We ran ωB97X-D3(BJ) on the gas-phase protolysis Al(CH₃CH(CH₃)O)(CH₃)₂ + PH₃ → Al(CH₃)₂(PH₂) + CH₃CH(CH₃)OH and found that its length of the new aluminum–phosphorus bond in the first reaction product is 2.32 angstrom, its Mayer's bond order for the new aluminum-phosphorus bond in the first-listed product is 1.06, its Hirshfeld charge q(Al) in the first product is 0.52 e, its d(H–O) of the new bond in the second product is 0.96 angstrom and its second-product Mayer bond order for the newly created H–O bond is 0.98.